Simulation summary

Pt(HF2)F4 (C2/m) | r2SCAN+rVV10 shifted to the HSE06 gap | refractive index at 589 nm (at 23° from c) 1.91 | refractive index at 589 nm (at 50° from a) 2.61 | refractive index at 589 nm (along b) 2.85
Ba3CdO9Sb2 (P-3m1) | r2SCAN shifted to the HSE06 gap | refractive index at 589 nm (across c) 2.12 | refractive index at 589 nm (along c) 2.13
Ba3InGa2O8 (C2/m) | r2SCAN shifted to the HSE06 gap | refractive index at 589 nm (along b) 1.88 | refractive index at 589 nm (at 6° from c) 1.97 | refractive index at 589 nm (nearly perpendicular to the bc plane) 2.21
Br6KPmSr (P-31c) | r2SCAN+rVV10 shifted to the HSE06 gap | refractive index at 589 nm (across c) 1.77 | refractive index at 589 nm (along c) 1.75
AuBO3 (P2_1/c) | r2SCAN+rVV10 shifted to the HSE06 gap | refractive index at 589 nm (perpendicular to the bc plane) 1.84 | refractive index at 589 nm (along b) 2.51 | refractive index at 589 nm (along c) 2.54
C32H28Ag2F2N2O4 (P-1) | r2SCAN+rVV10 shifted to the HSE06 gap | refractive index at 589 nm (at 30° from b) 1.59 | refractive index at 589 nm (at 38° from a) 1.89 | refractive index at 589 nm (at 43° from c) 1.98
Ca5FSb3 (I4/mcm) | r2SCAN+rVV10 shifted to the HSE06 gap | refractive index at 589 nm (across c) 3.82 | refractive index at 589 nm (along c) 3.57
F6HgNaRh (P-31c) | r2SCAN shifted to the HSE06 gap | refractive index at 589 nm (across c) 1.75 | refractive index at 589 nm (along c) 1.74
As4Ca2CeTh (P2/m) | r2SCAN+rVV10 shifted to the HSE06 gap | refractive index at 589 nm (perpendicular to the ab plane) 3.12 | refractive index at 589 nm (along b) 3.24 | refractive index at 589 nm (along a) 3.21
K2AlF5·H2O (Cmcm) | r2SCAN shifted to the HSE06 gap | refractive index at 589 nm (along a) 1.39 | refractive index at 589 nm (along b) 1.40 | refractive index at 589 nm (along c) 1.41
Br6In2NaRb (R3) | r2SCAN+rVV10 shifted to the HSE06 gap | refractive index at 589 nm (across c) 2.40 | refractive index at 589 nm (along c) 2.19
Li2YbVF8 (I-4) | r2SCAN+U shifted to the HSE06 gap | refractive index at 589 nm (across c) 1.52 | refractive index at 589 nm (along c) 1.55
Cu2GeMnS2Te2 (Fmm2) | r2SCAN shifted to the HSE06 gap | refractive index at 589 nm (along a) 2.96 | refractive index at 589 nm (along b) 3.39 | refractive index at 589 nm (along c) 3.44
Br3Ca6N2P (C2/m) | r2SCAN shifted to the HSE06 gap | refractive index at 589 nm (perpendicular to the ab plane) 2.28 | refractive index at 589 nm (along b) 2.31 | refractive index at 589 nm (along a) 2.31
AcScO3 (Imma) | r2SCAN shifted to the HSE06 gap | refractive index at 589 nm (along a) 2.07 | refractive index at 589 nm (along b) 2.07 | refractive index at 589 nm (along c) 2.10
C10H9N3OS (P-1) | r2SCAN+rVV10 shifted to the HSE06 gap | refractive index at 589 nm (at 23° from b) 1.55 | refractive index at 589 nm (at 54° from c) 2.06 | refractive index at 589 nm (at 39° from c) 2.19
Ca2CdO6Te (P2_1/c) | r2SCAN shifted to the HSE06 gap | refractive index at 589 nm (at 20° from c) 1.93 | refractive index at 589 nm (at 14° from a) 1.95 | refractive index at 589 nm (along b) 1.95
GeNb2O6 (Cc) | r2SCAN shifted to the HSE06 gap | refractive index at 589 nm (at 30° from c) 2.43 | refractive index at 589 nm (along b) 2.48 | refractive index at 589 nm (at 30° from a) 2.64
C10H10BiN11 (Cmc2_1) | r2SCAN+rVV10 shifted to the HSE06 gap | refractive index at 589 nm (along a) 2.15 | refractive index at 589 nm (along b) 1.90 | refractive index at 589 nm (along c) 1.87
C7H8N6O2S (P-1) | r2SCAN+rVV10 shifted to the HSE06 gap | refractive index at 589 nm (at 34° from a) 1.69 | refractive index at 589 nm (at 8° from b) 1.93 | refractive index at 589 nm (at 26° from c) 2.03
Li3Mg2UO6 (C2/m) | r2SCAN+U shifted to the HSE06 gap | refractive index at 589 nm (nearly perpendicular to the ab plane) 1.84 | refractive index at 589 nm (along b) 1.91 | refractive index at 589 nm (at 7° from a) 1.93
BeHfS5Sr2 (Cmc2_1) | r2SCAN shifted to the HSE06 gap | refractive index at 589 nm (along a) 2.61 | refractive index at 589 nm (along b) 2.53 | refractive index at 589 nm (along c) 2.42
AgHgI4Li (I-4) | r2SCAN+rVV10 shifted to the HSE06 gap | refractive index at 589 nm (across c) 2.30 | refractive index at 589 nm (along c) 2.32
double perovskite Ca2LaO6Ru | r2SCAN shifted to the HSE06 gap | refractive index at 589 nm (at 62° from a) 2.29 | refractive index at 589 nm (along b) 2.35 | refractive index at 589 nm (at 27° from c) 2.37